Calculated properties

With r²SCAN, we obtain for TiZrCa<sub>2</sub>Ge<sub>2</sub>O<sub>10</sub> [P-1] a mean phonon frequency (Ca) of 194 cm-1, a mean phonon frequency (Zr) of 223 cm-1, a mean phonon frequency (Ti) of 305 cm-1, a mean phonon frequency (Ge) of 300 cm-1 and a mean phonon frequency (O) of 445 cm-1.